Simulation summary

We ran r2SCAN+U+rVV10 on LiNiBr4 in P2_1/c, No. 14 and found that its ΔHf is -0.79 eV per atom.
When Cs2SrMnBr6 in P-3m1, No. 164 is calculated with r2SCAN+U+rVV10, the ΔHf is -1.93 eV per atom.
When Hf2CAs in R3m, No. 160 is calculated with DFT (r2SCAN), the ΔHf is -1.04 eV per atom.
We ran r2SCAN+U on In3PuCl6 in P2_1/c, No. 14 and found that its ΔHf is -1.54 eV per atom.
When La2Ag3InGa4 in P-4m2, No. 115 is calculated with DFT (r2SCAN), the ΔHf is -0.48 eV per atom.
When Fr3VCl6·4H2O in Immm, No. 71 is calculated with r2SCAN+U, the ΔHf is -1.52 eV per atom.
When Mg3Pd2Cu in P4/mmm, No. 123 is calculated with DFT (r2SCAN), the ΔHf is -0.50 eV per atom.
We ran DFT (r2SCAN) on Ti3Pd2Cu in Cmmm, No. 65 and found that its ΔHf is -0.39 eV per atom.
We ran r2SCAN+rVV10 on Rb2LiTaTe4 in Fddd and found that its ΔHf is -0.90 eV per atom.
We ran DFT (r2SCAN) on Cu5AgAu6 in Immm and found that its ΔHf is -0.04 eV per atom.
When Mg2In3Ga in Pmm2 is calculated with DFT (r2SCAN), the ΔHf is -0.05 eV per atom.
We ran DFT (r2SCAN) on YTa2Co9 in R-3m, No. 166 and found that its ΔHf is -0.06 eV per atom.